DFT results

Molybdenum at an interstitial site in alpha-quartz GeO2 was studied in DFT-HSE06 (remark: a lower state may be missing; this method missed its lab check), where its lowest stable charge state equals -2 e.